Relaxed structures from a DFT study of an Al vacancy near the interface of pseudomorphic Al0.25Ga0.75N on GaN(0001)

They can include metastable forms and reference structures, such as a clean host or a free molecule. Learned potentials proposed many of the starting structures, and made any amorphous part.

A periodic cell (Al19Ga140N160, charge +2, net moment 1 μB), relaxed in r2SCAN:
319
Lattice="12.7344 0 0 0 11.0283 0 0 0 25.7721" pbc="T T T"
N 6.379 7.337 0.641
N 0.014 1.828 0.716
N 3.198 1.824 0.666
N 6.378 1.825 0.711
N 9.562 1.821 0.671
N 1.604 4.582 0.716
N 4.79 4.588 0.699
N 7.97 4.581 0.714
N 11.158 4.581 0.721
N 0.017 7.34 0.671
N 3.204 7.338 0.694
N 9.563 7.34 0.71
N 1.609 10.095 0.711
N 4.794 10.089 0.683
N 7.965 10.089 0.689
N 11.155 10.095 0.715
Ga 1.61 0.91 1.347
Ga 4.783 0.902 1.338
Ga 7.974 0.903 1.34
Ga 11.15 0.909 1.349
Ga 3.199 3.658 1.343
Ga 9.563 3.655 1.349
Ga 1.604 6.426 1.345
Ga 4.797 6.425 1.342
Ga 7.965 6.425 1.341
Ga 11.162 6.425 1.348
Ga 0.014 9.173 1.348
Ga 3.202 9.176 1.344
Ga 6.38 9.167 1.336
Ga 9.559 9.179 1.349
Ga 0.013 3.663 1.363
Ga 6.378 3.663 1.353
N 1.601 0.912 3.295
N 4.78 0.908 3.288
N 7.967 0.909 3.29
N 11.148 0.913 3.297
N 0.009 3.669 3.307
N 3.193 3.667 3.292
N 6.373 3.668 3.298
N 9.557 3.666 3.297
N 1.6 6.428 3.293
N 4.786 6.427 3.289
N 7.962 6.427 3.29
N 11.152 6.427 3.297
N 0.008 9.181 3.296
N 3.193 9.181 3.292
N 6.374 9.178 3.286
N 9.556 9.183 3.296
Ga 0.007 1.829 3.938
Ga 3.192 1.83 3.936
Ga 6.373 1.828 3.931
Ga 9.556 1.829 3.938
Ga 1.601 4.589 3.937
Ga 4.782 4.589 3.935
Ga 7.965 4.588 3.934
Ga 11.148 4.588 3.937
Ga 0.008 7.345 3.939
Ga 3.192 7.345 3.935
Ga 6.374 7.345 3.938
Ga 9.556 7.345 3.933
Ga 1.6 10.101 3.933
Ga 4.784 10.1 3.933
Ga 7.963 10.101 3.933
Ga 11.149 10.102 3.934
N 0.001 1.835 5.89
N 3.186 1.837 5.889
N 6.368 1.836 5.885
N 9.551 1.835 5.89
N 1.594 4.594 5.891
N 4.777 4.594 5.889
N 7.96 4.594 5.888
N 11.143 4.593 5.889
N 0.002 7.349 5.891
N 3.186 7.349 5.889
N 6.368 7.35 5.891
N 9.551 7.349 5.887
N 1.594 10.106 5.887
N 4.777 10.106 5.887
N 7.959 10.106 5.887
N 11.143 10.106 5.887
Ga 1.592 0.917 6.522
Ga 4.777 0.917 6.521
Ga 7.959 0.917 6.522
Ga 11.143 0.916 6.524
Ga 0 3.674 6.524
Ga 3.185 3.675 6.525
Ga 6.368 3.674 6.524
Ga 9.551 3.674 6.523
Ga 1.593 6.432 6.526
Ga 4.776 6.431 6.527
Ga 7.96 6.431 6.525
Ga 11.142 6.431 6.523
Ga 0 9.189 6.522
Ga 3.184 9.188 6.524
Ga 6.368 9.188 6.525
Ga 9.551 9.188 6.522
N 1.586 0.922 8.478
N 4.771 0.923 8.478
N 7.954 0.922 8.479
N 11.137 0.922 8.48
N 3.18 3.681 8.484
N 6.362 3.68 8.485
N 9.546 3.68 8.48
N 12.728 3.68 8.484
N 1.587 6.437 8.485
N 4.77 6.436 8.487
N 7.953 6.437 8.483
N 11.136 6.436 8.48
N 3.178 9.192 8.485
N 6.363 9.192 8.483
N 9.546 9.193 8.481
N 12.727 9.193 8.48
Ga 3.178 1.84 9.106
Ga 6.363 1.84 9.11
Ga 9.546 1.843 9.11
Ga 12.728 1.84 9.111
Ga 1.585 4.598 9.11
Ga 4.77 4.599 9.117
Ga 7.956 4.599 9.112
Ga 11.134 4.6 9.114
Ga 3.178 7.354 9.115
Ga 6.362 7.356 9.113
Ga 9.546 7.355 9.111
Ga 12.725 7.356 9.109
Ga 1.582 10.114 9.108
Ga 4.772 10.115 9.107
Ga 7.955 10.114 9.11
Ga 11.137 10.114 9.112
N 3.172 1.846 11.065
N 6.359 1.845 11.072
N 12.722 1.844 11.073
N 9.542 1.85 11.069
N 1.58 4.604 11.074
N 4.765 4.606 11.09
N 7.953 4.606 11.075
N 11.127 4.607 11.079
N 3.172 7.356 11.088
N 6.355 7.36 11.081
N 9.539 7.358 11.073
N 12.717 7.36 11.071
N 1.574 10.12 11.07
N 4.767 10.122 11.069
N 7.951 10.12 11.072
N 11.132 10.118 11.075
Ga 1.579 0.93 11.699
Ga 4.764 0.932 11.698
Ga 7.954 0.929 11.701
Ga 11.128 0.928 11.703
Ga 3.166 3.679 11.692
Ga 6.367 3.681 11.691
Ga 9.539 3.684 11.71
Ga 12.718 3.683 11.691
Ga 1.567 6.44 11.694
Ga 4.768 6.445 11.705
Ga 7.952 6.441 11.701
Ga 11.125 6.444 11.711
Ga 3.17 9.209 11.678
Ga 6.359 9.207 11.694
Ga 9.54 9.195 11.698
Ga 12.719 9.198 11.703
N 12.714 3.69 13.648
N 3.162 9.216 13.637
N 11.095 0.949 13.67
N 1.605 0.952 13.668
N 4.731 0.956 13.664
N 7.98 0.953 13.665
N 3.162 3.65 13.668
N 6.367 3.687 13.657
N 9.53 3.661 13.683
N 1.526 6.46 13.671
N 4.79 6.468 13.724
N 7.914 6.463 13.673
N 11.142 6.466 13.686
N 6.355 9.182 13.659
N 9.536 9.191 13.654
N 12.715 9.166 13.672
Ga 4.763 4.568 14.228
Ga 3.124 7.389 14.217
Al 6.385 7.397 14.235
Al 3.167 1.844 14.261
Ga 6.36 1.84 14.277
Al 9.537 1.854 14.268
Ga 12.714 1.851 14.275
Ga 1.567 4.603 14.272
Ga 7.95 4.621 14.301
Ga 11.125 4.609 14.285
Ga 9.522 7.362 14.307
Al 12.698 7.369 14.269
Ga 1.564 10.13 14.27
Ga 4.762 10.131 14.268
Ga 7.953 10.13 14.278
Ga 11.121 10.122 14.28
N 3.168 1.861 16.163
N 6.355 1.888 16.239
N 9.539 1.864 16.165
N 12.717 1.891 16.238
N 1.545 4.592 16.243
N 3.139 7.409 16.242
N 6.354 7.402 16.167
N 12.695 7.365 16.175
N 1.598 10.107 16.236
N 4.713 10.115 16.216
N 7.985 10.112 16.223
N 11.089 10.101 16.244
N 4.793 4.586 16.256
N 7.906 4.624 16.289
N 11.157 4.596 16.251
N 9.482 7.385 16.299
Ga 4.757 6.464 16.413
Ga 1.577 0.941 16.823
Ga 4.755 0.936 16.838
Ga 7.962 0.932 16.839
Ga 11.12 0.936 16.835
Ga 3.154 3.678 16.827
Al 6.37 3.677 16.834
Ga 9.54 3.686 16.846
Al 12.712 3.688 16.837
Ga 1.537 6.442 16.819
Al 3.167 9.229 16.811
Al 9.524 9.207 16.847
Ga 12.708 9.203 16.838
Ga 11.101 6.448 16.854
Ga 7.864 6.475 16.926
Ga 6.348 9.251 16.889
N 6.389 3.657 18.729
N 12.732 3.699 18.735
N 3.167 9.226 18.709
N 9.544 9.2 18.739
N 6.363 9.362 18.748
N 1.608 0.966 18.787
N 4.711 0.985 18.794
N 8.026 0.98 18.791
N 11.113 0.95 18.797
N 3.179 3.676 18.799
N 9.556 3.66 18.809
N 1.519 6.459 18.79
N 11.104 6.466 18.819
N 12.723 9.161 18.802
N 7.76 6.475 19.031
Al 3.161 1.829 19.409
Ga 6.385 1.775 19.4
Al 9.566 1.849 19.411
Ga 12.719 1.863 19.411
Ga 1.567 4.599 19.428
Ga 11.142 4.606 19.425
Al 12.658 7.369 19.409
Ga 4.798 10.121 19.384
Ga 7.947 10.121 19.379
Ga 11.123 10.123 19.411
Ga 1.553 10.161 19.405
Ga 4.822 4.305 19.508
Ga 7.963 4.526 19.468
Ga 9.507 7.417 19.474
Ga 2.875 7.561 19.496
N 6.481 6.787 19.664
N 6.497 7.162 21.051
N 3.193 1.826 21.292
N 9.574 1.818 21.297
N 0.029 7.343 21.289
N 3.22 7.373 21.335
N 4.758 10.065 21.342
N 8.029 10.076 21.344
N 0.015 1.868 21.364
N 6.381 1.851 21.355
N 4.825 4.532 21.373
N 7.96 4.515 21.396
N 1.573 4.566 21.369
N 11.194 4.567 21.375
N 9.594 7.383 21.403
N 1.644 10.078 21.353
N 11.131 10.08 21.365
Ga 4.827 6.401 21.909
Ga 6.409 9.169 21.851
Ga 1.605 0.912 21.983
Ga 4.785 0.903 21.972
Ga 7.989 0.903 21.974
Ga 11.155 0.907 21.983
Ga 3.169 3.636 22.005
Al 6.409 3.628 22.01
Ga 9.593 3.627 22.001
Al 0.009 3.659 21.987
Ga 1.585 6.409 21.999
Ga 8.054 6.364 21.99
Ga 11.186 6.421 21.997
Ga 0.014 9.177 21.982
Al 3.21 9.203 21.982
Al 9.577 9.188 21.989
N 6.388 9.098 23.829
N 1.643 0.923 23.926
N 4.757 0.915 23.917
N 8.008 0.919 23.921
N 11.126 0.924 23.93
N 3.2 3.62 23.933
N 9.573 3.615 23.942
N 0.019 3.662 23.869
N 6.383 3.652 23.876
N 1.581 6.439 23.927
N 4.843 6.44 23.853
N 7.946 6.429 23.913
N 11.203 6.437 23.938
N 0.019 9.136 23.926
N 3.198 9.17 23.852
N 9.573 9.176 23.868
Ga 0.015 1.828 24.547
Ga 6.382 1.814 24.545
Ga 4.8 4.579 24.531
Ga 7.976 4.567 24.549
Ga 3.212 7.341 24.525
Al 6.391 7.332 24.522
Ga 9.575 7.346 24.542
Ga 1.611 10.093 24.542
Ga 4.801 10.075 24.506
Ga 7.973 10.079 24.512
Ga 11.157 10.095 24.546
Al 3.202 1.814 24.551
Al 9.567 1.815 24.554
Ga 1.601 4.575 24.552
Ga 11.167 4.576 24.554
Al 0.02 7.343 24.556

A periodic cell (Al19Ga140N160, charge +1, net moment 2 μB), relaxed in r2SCAN:
319
Lattice="12.7344 0 0 0 11.0283 0 0 0 25.7721" pbc="T T T"
N -0.001 1.841 0.716
N 3.182 1.839 0.672
N 6.366 1.84 0.719
N 9.55 1.839 0.672
N 1.589 4.595 0.717
N 4.776 4.594 0.718
N 7.957 4.594 0.718
N 11.143 4.595 0.717
N -0.001 7.353 0.672
N 3.182 7.354 0.719
N 6.366 7.353 0.663
N 9.55 7.355 0.719
N 1.592 10.109 0.718
N 4.772 10.11 0.72
N 7.96 10.11 0.72
N 11.14 10.109 0.718
Ga 1.595 0.923 1.347
Ga 4.768 0.924 1.349
Ga 7.964 0.924 1.349
Ga 11.137 0.923 1.347
Ga 3.181 3.67 1.348
Ga 9.551 3.67 1.348
Ga 1.584 6.436 1.348
Ga 4.78 6.437 1.345
Ga 7.952 6.437 1.345
Ga 11.148 6.436 1.348
Ga -0.001 9.185 1.348
Ga 6.366 9.184 1.346
Ga 6.366 3.676 1.36
Ga 12.733 3.676 1.358
Ga 3.181 9.191 1.36
Ga 9.551 9.191 1.36
N 1.592 0.92 3.298
N 4.772 0.92 3.299
N 7.96 0.92 3.299
N 11.139 0.92 3.298
N 3.182 3.674 3.298
N 6.366 3.677 3.306
N 9.549 3.674 3.298
N 12.733 3.676 3.305
N 1.589 6.434 3.298
N 4.777 6.435 3.296
N 7.955 6.435 3.296
N 11.143 6.434 3.298
N 3.182 9.19 3.306
N 6.366 9.188 3.297
N 9.549 9.19 3.306
N 12.733 9.188 3.299
Ga -0.001 1.838 3.937
Ga 3.182 1.838 3.941
Ga 6.366 1.837 3.938
Ga 9.55 1.838 3.941
Ga 1.591 4.596 3.938
Ga 4.773 4.596 3.937
Ga 7.959 4.596 3.937
Ga 11.141 4.596 3.938
Ga -0.001 7.353 3.941
Ga 3.183 7.351 3.937
Ga 6.366 7.352 3.941
Ga 9.549 7.351 3.937
Ga 1.59 10.11 3.938
Ga 4.775 10.11 3.937
Ga 7.957 10.11 3.937
Ga 11.142 10.11 3.938
N -0.001 1.838 5.89
N 3.183 1.838 5.892
N 6.366 1.838 5.891
N 9.55 1.838 5.892
N 1.591 4.595 5.89
N 4.774 4.596 5.89
N 7.958 4.596 5.89
N 11.141 4.595 5.89
N -0.001 7.352 5.892
N 3.183 7.352 5.89
N 6.366 7.352 5.892
N 9.549 7.352 5.89
N 1.591 10.109 5.89
N 4.775 10.109 5.89
N 7.957 10.109 5.89
N 11.142 10.109 5.89
Ga 1.59 0.919 6.526
Ga 4.774 0.919 6.526
Ga 7.958 0.919 6.526
Ga 11.142 0.919 6.526
Ga -0.001 3.676 6.526
Ga 3.182 3.677 6.526
Ga 6.366 3.676 6.526
Ga 9.55 3.677 6.526
Ga 1.591 6.433 6.526
Ga 4.774 6.433 6.527
Ga 7.958 6.433 6.527
Ga 11.141 6.433 6.526
Ga -0.001 9.191 6.526
Ga 3.182 9.19 6.526
Ga 6.366 9.191 6.527
Ga 9.55 9.19 6.526
N 1.59 0.919 8.48
N 4.774 0.918 8.48
N 7.958 0.918 8.48
N 11.142 0.919 8.48
N 3.182 3.676 8.48
N 6.366 3.676 8.483
N 9.549 3.676 8.48
N 12.733 3.676 8.482
N 1.591 6.433 8.48
N 4.774 6.433 8.481
N 7.958 6.433 8.481
N 11.141 6.433 8.48
N -0.001 9.19 8.479
N 3.182 9.19 8.483
N 6.366 9.19 8.481
N 9.549 9.19 8.483
Ga -0.001 1.837 9.114
Ga 3.182 1.838 9.111
Ga 6.366 1.836 9.113
Ga 9.55 1.838 9.111
Ga 1.591 4.595 9.114
Ga 4.773 4.595 9.114
Ga 7.959 4.595 9.114
Ga 11.141 4.595 9.114
Ga -0.001 7.352 9.111
Ga 3.182 7.35 9.114
Ga 6.366 7.352 9.113
Ga 9.55 7.35 9.114
Ga 1.589 10.11 9.113
Ga 4.775 10.11 9.114
Ga 7.957 10.11 9.114
Ga 11.143 10.11 9.113
N -0.001 1.835 11.072
N 3.182 1.837 11.066
N 6.366 1.834 11.07
N 9.55 1.837 11.066
N 1.592 4.596 11.071
N 4.771 4.596 11.073
N 7.961 4.596 11.073
N 11.14 4.596 11.071
N 3.182 7.349 11.073
N 9.55 7.349 11.073
N -0.001 7.352 11.066
N 6.366 7.352 11.07
N 1.587 10.111 11.07
N 4.777 10.11 11.073
N 7.955 10.11 11.073
N 11.145 10.111 11.07
Ga 1.591 0.919 11.705
Ga 4.772 0.921 11.703
Ga 7.96 0.921 11.703
Ga 11.141 0.919 11.705
Ga -0.001 3.675 11.695
Ga 3.18 3.673 11.703
Ga 6.366 3.674 11.69
Ga 9.552 3.673 11.703
Ga 1.587 6.433 11.703
Ga 4.775 6.433 11.704
Ga 7.957 6.433 11.704
Ga 11.145 6.433 11.703
Ga -0.001 9.188 11.705
Ga 3.18 9.191 11.69
Ga 6.366 9.188 11.704
Ga 9.552 9.191 11.69
N 6.366 3.671 13.641
N 12.733 3.676 13.645
N 3.179 9.191 13.64
N 9.552 9.192 13.64
N 1.621 0.936 13.669
N 4.743 0.938 13.667
N 7.989 0.938 13.667
N 11.111 0.936 13.669
N 3.179 3.638 13.667
N 9.552 3.638 13.667
N 1.558 6.449 13.666
N 4.804 6.45 13.673
N 7.927 6.449 13.673
N 11.174 6.449 13.666
N 6.366 9.154 13.674
N 12.733 9.154 13.668
Ga -0.001 1.839 14.28
Al 3.18 1.837 14.266
Ga 6.366 1.835 14.278
Al 9.552 1.837 14.266
Ga 1.589 4.594 14.279
Ga 4.773 4.587 14.268
Ga 7.959 4.587 14.268
Ga 11.143 4.595 14.279
Al -0.001 7.353 14.265
Ga 3.176 7.355 14.268
Al 6.366 7.35 14.256
Ga 9.556 7.355 14.268
Ga 1.588 10.11 14.279
Ga 4.768 10.111 14.269
Ga 7.964 10.112 14.269
Ga 11.143 10.11 14.279
N 3.181 1.836 16.164
N 9.551 1.836 16.164
N -0.001 1.875 16.241
N 6.366 1.868 16.242
N 1.56 4.578 16.241
N 4.807 4.568 16.229
N 7.925 4.568 16.229
N 11.172 4.579 16.241
N -0.001 7.354 16.163
N 3.177 7.393 16.228
N 6.366 7.35 16.178
N 9.555 7.393 16.228
N 1.62 10.092 16.241
N 4.737 10.091 16.231
N 7.995 10.091 16.231
N 11.112 10.092 16.241
Ga 1.594 0.923 16.839
Ga 4.765 0.922 16.836
Ga 7.967 0.922 16.836
Ga 11.138 0.923 16.84
Al -0.001 3.676 16.837
Ga 3.18 3.666 16.836
Al 6.366 3.671 16.832
Ga 9.552 3.666 16.836
Ga 1.582 6.437 16.835
Ga 4.774 6.432 16.792
Ga 7.959 6.432 16.793
Ga 11.15 6.437 16.835
Ga -0.001 9.184 16.839
Al 3.178 9.191 16.832
Ga 6.366 9.186 16.796
Al 9.554 9.191 16.832
N -0.001 3.676 18.732
N 6.366 3.665 18.733
N 4.553 6.306 18.715
N 8.178 6.306 18.715
N 3.173 9.194 18.733
N 9.559 9.195 18.733
N 6.366 9.431 18.722
N 1.618 0.937 18.801
N 11.114 0.937 18.801
N 4.732 0.95 18.801
N 8.001 0.951 18.8
N 3.169 3.626 18.799
N 9.563 3.626 18.799
N 1.541 6.45 18.798
N 11.19 6.451 18.798
N 12.733 9.152 18.801
Ga -0.001 1.848 19.409
Al 3.167 1.834 19.411
Ga 6.366 1.83 19.412
Al 9.566 1.835 19.41
Ga 4.779 4.528 19.433
Ga 7.953 4.529 19.433
Ga 1.579 4.592 19.409
Ga 11.153 4.592 19.409
Ga 3.128 7.39 19.433
Ga 9.603 7.39 19.433
Al 12.733 7.359 19.41
Ga 1.582 10.114 19.412
Ga 4.713 10.131 19.435
Ga 8.019 10.132 19.435
Ga 11.15 10.114 19.412
N 3.178 1.837 21.298
N 9.555 1.837 21.297
N -0.001 7.356 21.297
N -0.001 1.877 21.367
N 6.366 1.875 21.368
N 1.557 4.578 21.366
N 4.805 4.564 21.374
N 7.927 4.564 21.374
N 11.175 4.578 21.366
N 3.172 7.396 21.373
N 9.56 7.396 21.374
N 1.623 10.09 21.368
N 4.731 10.097 21.375
N 8 10.098 21.375
N 11.109 10.09 21.368
N 6.366 7.356 21.56
Ga 1.593 0.922 21.981
Ga 4.762 0.936 21.985
Ga 7.97 0.936 21.985
Ga 11.139 0.922 21.98
Ga 3.169 3.661 21.983
Al 6.366 3.671 21.991
Ga 9.562 3.661 21.983
Al 12.733 3.675 21.977
Ga 1.572 6.434 21.984
Ga 4.733 6.41 21.982
Ga 7.999 6.41 21.982
Ga 11.16 6.434 21.984
Al 3.175 9.194 21.992
Ga 6.366 9.24 21.987
Al 9.556 9.194 21.992
Ga 12.733 9.184 21.982
N 1.625 0.94 23.932
N 4.738 0.942 23.933
N 7.994 0.942 23.933
N 11.107 0.939 23.932
N 3.18 3.635 23.932
N 9.552 3.635 23.932
N 6.366 3.675 23.874
N 12.733 3.677 23.866
N 4.801 6.449 23.936
N 7.931 6.449 23.936
N 1.554 6.454 23.933
N 11.178 6.454 23.933
N 3.181 9.192 23.875
N 6.366 9.162 23.94
N 9.551 9.192 23.875
N 12.733 9.15 23.933
Ga -0.001 1.844 24.541
Ga 6.366 1.841 24.546
Ga 1.584 4.593 24.543
Ga 4.776 4.585 24.546
Ga 7.956 4.585 24.547
Ga 11.148 4.593 24.543
Ga 3.175 7.36 24.547
Al 6.366 7.353 24.539
Ga 9.557 7.36 24.547
Ga 1.591 10.11 24.544
Ga 4.763 10.113 24.549
Ga 7.969 10.113 24.549
Ga 11.141 10.11 24.544
Al 3.179 1.838 24.552
Al 9.553 1.838 24.552
Al -0.001 7.354 24.552

A periodic cell (Al19Ga140N160, charge -1), relaxed in r2SCAN:
319
Lattice="12.7344 0 0 0 11.0283 0 0 0 25.7721" pbc="T T T"
N 6.366 7.35 0.648
N -0.001 1.839 0.717
N 3.181 1.836 0.671
N 6.366 1.837 0.715
N 9.551 1.836 0.671
N 1.588 4.593 0.716
N 4.775 4.589 0.716
N 7.957 4.589 0.717
N 11.144 4.593 0.716
N -0.001 7.351 0.672
N 3.18 7.354 0.717
N 9.553 7.354 0.717
N 1.591 10.108 0.718
N 4.771 10.108 0.716
N 7.962 10.108 0.715
N 11.141 10.108 0.718
Ga 1.595 0.921 1.337
Ga 4.769 0.92 1.335
Ga 7.963 0.92 1.335
Ga 11.136 0.921 1.337
Ga 3.182 3.669 1.336
Ga 6.366 3.674 1.346
Ga 9.55 3.669 1.336
Ga 12.733 3.675 1.349
Ga 1.586 6.435 1.337
Ga 4.783 6.437 1.324
Ga 7.949 6.436 1.324
Ga 11.146 6.435 1.337
Ga -0.001 9.183 1.337
Ga 3.183 9.189 1.347
Ga 6.366 9.178 1.324
Ga 9.55 9.189 1.347
N 1.592 0.919 3.295
N 4.772 0.919 3.294
N 7.96 0.919 3.294
N 11.14 0.919 3.295
N 3.182 3.673 3.295
N 6.366 3.675 3.301
N 9.55 3.673 3.295
N 12.733 3.675 3.303
N 1.588 6.433 3.295
N 4.777 6.434 3.288
N 7.955 6.434 3.288
N 11.143 6.433 3.295
N 3.182 9.189 3.302
N 6.366 9.186 3.287
N 9.55 9.189 3.302
N 12.733 9.187 3.296
Ga -0.001 1.836 3.93
Ga 3.183 1.837 3.933
Ga 6.366 1.836 3.929
Ga 9.549 1.837 3.933
Ga 1.591 4.595 3.93
Ga 4.774 4.596 3.926
Ga 7.958 4.596 3.926
Ga 11.141 4.595 3.93
Ga 3.184 7.35 3.926
Ga 9.548 7.35 3.926
Ga -0.001 7.351 3.934
Ga 6.366 7.351 3.928
Ga 1.59 10.109 3.93
Ga 4.776 10.108 3.926
Ga 7.956 10.108 3.926
Ga 11.142 10.109 3.93
N -0.001 1.837 5.886
N 3.182 1.837 5.888
N 6.366 1.837 5.885
N 9.55 1.837 5.888
N 1.591 4.595 5.886
N 4.774 4.595 5.883
N 7.958 4.595 5.883
N 11.141 4.595 5.886
N -0.001 7.352 5.888
N 3.183 7.351 5.884
N 6.366 7.351 5.884
N 9.549 7.351 5.884
N 1.591 10.109 5.886
N 4.775 10.108 5.883
N 7.957 10.108 5.883
N 11.142 10.109 5.886
Ga 1.59 0.918 6.524
Ga 4.775 0.918 6.522
Ga 7.957 0.918 6.522
Ga 11.142 0.918 6.524
Ga 3.183 3.676 6.523
Ga 6.366 3.676 6.521
Ga 9.549 3.676 6.523
Ga 12.733 3.676 6.524
Ga 1.591 6.433 6.523
Ga 4.774 6.432 6.521
Ga 7.958 6.432 6.521
Ga 11.14 6.432 6.523
Ga -0.001 9.19 6.523
Ga 3.183 9.189 6.522
Ga 6.366 9.19 6.521
Ga 9.549 9.189 6.521
N 1.59 0.919 8.476
N 4.774 0.919 8.475
N 7.958 0.919 8.475
N 11.142 0.919 8.476
N 3.182 3.676 8.476
N 6.366 3.676 8.477
N 9.549 3.676 8.476
N 12.733 3.676 8.479
N 1.591 6.433 8.476
N 4.774 6.433 8.474
N 7.958 6.433 8.474
N 11.141 6.433 8.476
N 3.182 9.19 8.477
N 6.366 9.19 8.474
N 9.549 9.19 8.477
N 12.733 9.19 8.476
Ga -0.001 1.837 9.119
Ga 3.183 1.838 9.115
Ga 6.366 1.837 9.115
Ga 9.549 1.838 9.115
Ga 1.592 4.596 9.117
Ga 4.773 4.596 9.117
Ga 7.959 4.596 9.116
Ga 11.14 4.596 9.117
Ga -0.001 7.352 9.114
Ga 3.183 7.35 9.116
Ga 6.366 7.352 9.113
Ga 9.549 7.35 9.116
Ga 1.589 10.11 9.116
Ga 4.776 10.11 9.116
Ga 7.956 10.11 9.116
Ga 11.143 10.11 9.116
N -0.001 1.836 11.071
N 3.182 1.838 11.064
N 6.366 1.835 11.066
N 9.55 1.838 11.064
N 1.593 4.596 11.069
N 4.772 4.596 11.068
N 7.96 4.596 11.068
N 11.139 4.596 11.069
N 3.183 7.349 11.068
N 9.55 7.349 11.068
N -0.001 7.353 11.064
N 6.366 7.352 11.061
N 1.587 10.112 11.068
N 4.777 10.111 11.067
N 7.955 10.111 11.067
N 11.145 10.112 11.068
Ga 1.592 0.92 11.715
Ga 4.773 0.92 11.713
Ga 7.959 0.92 11.713
Ga 11.139 0.92 11.715
Ga 3.182 3.675 11.715
Ga 6.366 3.675 11.701
Ga 9.549 3.675 11.715
Ga 12.733 3.677 11.706
Ga 1.589 6.434 11.714
Ga 4.777 6.434 11.714
Ga 7.955 6.434 11.714
Ga 11.143 6.434 11.714
Ga -0.001 9.189 11.714
Ga 3.182 9.191 11.7
Ga 6.366 9.188 11.714
Ga 9.55 9.191 11.7
N 6.366 3.674 13.64
N 12.733 3.678 13.649
N 3.18 9.192 13.638
N 9.552 9.192 13.638
N 1.621 0.938 13.67
N 4.743 0.939 13.666
N 7.989 0.939 13.666
N 11.111 0.938 13.67
N 3.181 3.641 13.668
N 9.55 3.641 13.668
N 1.559 6.451 13.667
N 4.806 6.452 13.667
N 7.926 6.452 13.666
N 11.173 6.451 13.667
N -0.001 9.155 13.668
N 6.366 9.154 13.666
Ga -0.001 1.84 14.294
Al 3.184 1.839 14.281
Ga 6.366 1.838 14.296
Al 9.548 1.839 14.281
Ga 1.592 4.597 14.296
Ga 4.776 4.595 14.293
Ga 7.955 4.595 14.293
Ga 11.14 4.597 14.296
Al -0.001 7.353 14.28
Ga 3.183 7.355 14.291
Al 6.366 7.352 14.283
Ga 9.549 7.355 14.291
Ga 1.592 10.109 14.293
Ga 4.772 10.109 14.29
Ga 7.96 10.109 14.29
Ga 11.14 10.109 14.293
N 3.182 1.839 16.169
N 9.55 1.84 16.169
N -0.001 1.878 16.246
N 6.366 1.868 16.247
N 1.561 4.581 16.247
N 4.809 4.571 16.235
N 7.922 4.571 16.234
N 11.17 4.581 16.247
N 0 7.354 16.168
N 3.179 7.396 16.232
N 6.367 7.353 16.172
N 9.554 7.396 16.232
N 1.619 10.095 16.244
N 4.734 10.091 16.23
N 7.999 10.092 16.23
N 11.114 10.095 16.244
Al 3.183 9.19 16.848
Al 9.549 9.191 16.847
Ga 1.598 0.925 16.854
Ga 4.767 0.914 16.86
Ga 7.965 0.915 16.86
Ga 11.134 0.926 16.854
Ga 3.188 3.672 16.861
Al 6.365 3.674 16.85
Ga 9.542 3.674 16.86
Al 12.733 3.682 16.851
Ga 1.591 6.444 16.858
Ga 4.788 6.442 16.878
Ga 7.944 6.443 16.878
Ga 11.142 6.444 16.858
Ga -0.001 9.184 16.854
Ga 6.366 9.178 16.874
N 6.364 3.667 18.74
N 12.733 3.677 18.741
N 3.172 9.196 18.738
N 9.561 9.196 18.739
N 6.367 9.385 18.74
N 1.615 0.934 18.81
N 11.116 0.935 18.81
N 4.723 0.957 18.811
N 8.008 0.959 18.811
N 3.159 3.616 18.811
N 9.566 3.621 18.811
N 4.6 6.337 18.75
N 8.134 6.337 18.751
N 1.534 6.456 18.809
N 11.202 6.457 18.809
N -0.001 9.157 18.81
Ga -0.001 1.848 19.413
Al 3.171 1.835 19.417
Ga 6.365 1.836 19.407
Al 9.561 1.835 19.418
Ga 1.587 4.599 19.409
Ga 4.78 4.589 19.419
Ga 7.945 4.589 19.42
Ga 11.143 4.599 19.409
Al 0.001 7.363 19.42
Ga 3.188 7.368 19.422
Ga 9.549 7.367 19.422
Ga 1.596 10.106 19.415
Ga 4.767 10.099 19.415
Ga 7.965 10.1 19.416
Ga 11.137 10.106 19.415
N 3.175 1.835 21.308
N 9.557 1.835 21.308
N 0 7.356 21.31
N -0.001 1.876 21.375
N 6.366 1.871 21.373
N 1.556 4.577 21.373
N 4.802 4.56 21.378
N 7.929 4.56 21.379
N 11.176 4.577 21.372
N 3.171 7.393 21.38
N 9.563 7.393 21.38
N 1.622 10.09 21.377
N 4.732 10.095 21.376
N 8.001 10.096 21.377
N 11.111 10.09 21.377
N 6.367 7.342 21.528
Ga 4.777 6.43 21.948
Ga 7.956 6.43 21.948
Ga 6.366 9.181 21.941
Ga 1.595 0.92 21.976
Ga 4.766 0.921 21.971
Ga 7.965 0.921 21.971
Ga 11.137 0.92 21.976
Ga 3.179 3.666 21.973
Al 6.365 3.673 21.974
Ga 9.552 3.666 21.973
Al 12.733 3.677 21.973
Ga 1.584 6.437 21.975
Ga 11.149 6.438 21.974
Ga -0.001 9.183 21.977
Al 3.184 9.188 21.977
Al 9.548 9.188 21.977
N 1.623 0.937 23.936
N 4.737 0.942 23.934
N 7.995 0.942 23.934
N 11.109 0.937 23.936
N 3.177 3.631 23.935
N 9.555 3.631 23.935
N 6.365 3.673 23.873
N 12.733 3.674 23.87
N 4.79 6.44 23.943
N 7.943 6.44 23.943
N 1.552 6.451 23.936
N 11.181 6.451 23.936
N -0.001 9.149 23.938
N 3.18 9.19 23.875
N 6.366 9.168 23.939
N 9.552 9.19 23.874
Ga -0.001 1.842 24.532
Al 3.181 1.836 24.541
Ga 6.366 1.84 24.529
Al 9.551 1.836 24.541
Ga 1.586 4.592 24.531
Ga 4.774 4.589 24.529
Ga 7.957 4.588 24.529
Ga 11.145 4.592 24.531
Al 6.366 7.349 24.494
Al -0.001 7.35 24.543
Ga 3.18 7.353 24.531
Ga 9.553 7.353 24.531
Ga 1.594 10.105 24.533
Ga 4.771 10.108 24.528
Ga 7.961 10.108 24.528
Ga 11.138 10.105 24.533
